r²SCAN predicts that an H interstitial near the Al2O3/GaN(0001) interface (depth 0.6 Å in amorphous Al2O3 from interface 1 (Ga-polar (0001) GaN/a-Al2O3), q = +1: bonded to 1 O, q = -1: bonded to 1 Al) (remark: one site in one model; a metastable level in HSE06; its depth differs with its charge; the same calculation in HSE06 missed its lab check) has a (0/-1) charge transition level above the VBM of GaN of 0.64 eV.
HISS predicts that an N dangling bond (backed by three Ga) near the interface of Al2SiO5 on GaN(0001) (1.2 Å into the GaN from interface 2, the N face, (000-1), of GaN against Al2SiO5) (remark: one site in one model; the same calculation in HSE06 failed its lab check on Si and SiC) has a (0/-1) charge transition level above the VBM of GaN of 1.81 eV.
HISS predicts that an N DB with three Ga back bonds near the HfO2/(0001) GaN interface (1.3 Å into the GaN from its (000-1) nitrogen-face interface with HfO2 (interface 2)) (remark: one site in one model; a metastable level in HSE06; the same calculation in HSE06 failed its lab check on Si and SiC) has a (0/-1) charge transition level above the VBM of GaN of 1.92 eV.
TASK gives interstitial H near the interface of Si3N4 with GaN of either polarity (5.4 Å into the GaN from interface 2, the N face, (000-1), of GaN against Si3N4, bonded to 1 Ga + 1 N at charge +1, bonded to 3 Ga at charge -1) (remark: one site in one model; a metastable level in HSE06; the H stays a proton, with its electrons on the stack's own atoms; the same calculation in HSE06 missed its lab check) a (0/-1) charge transition level above the VBM of GaN of 1.38 eV.
TASK predicts that an H interstitial near where pseudomorphic Al0.5Ga0.5N meets the (0001) face of GaN (depth 5.3 Å in GaN from interface 1 between Ga-face (0001) GaN and Al0.5Ga0.5N, coordinated by 1 N at q = +1, by 3 Ga at q = -1) (remark: one site in one model; the same calculation in HSE06 missed its lab check) has a (+1/-1) charge transition level above the VBM of GaN of 2.47 eV.
HSE06 gives interstitial H near the interface of SiO2 on the polar faces of GaN (4.8 Å into the GaN from interface 2, the N face, (000-1), of GaN against SiO2, bonded to 1 N at charge +1, bonded to 3 Ga at charge -1) (remark: one site in one model; one charge is only metastable; this method missed its lab check) a (+1/0) charge transition level above the VBM of GaN of 3.80 eV, an EC − Et (+1/0, GaN) of -0.59 eV, a thermodynamic transition level ε(+1/0) relative to the valence band maximum of amorphous SiO2 of 4.87 eV and a thermodynamic transition level (+1/0), energy below the conduction band minimum of amorphous SiO2 of 2.60 eV.
HISS predicts that an H interstitial near where pseudomorphic Al0.25Ga0.75N meets the (0001) face of GaN (0.1 Å into the Al0.25Ga0.75N from interface 2, the N face, (000-1), of GaN against Al0.25Ga0.75N, bonded to 1 Ga + 1 N at charge +1, bonded to 1 Al + 2 Ga at charge -1) (remark: one site in one model; its depth differs with its charge; the same calculation in HSE06 missed its lab check) has a (+1/-1) charge transition level above the VBM of GaN of 3.22 eV.